DFT results

Crystal, Symmetry, Theory, Remark, E_f [eV atom⁻¹]
cubic Sc3S4, "I-43d, #220", LDA, doubtful: it includes the strain energy of another functional's geometry, -2.0
rhombohedral In5As2Sb3, "R3m, #160", PBEsol, -, -0.1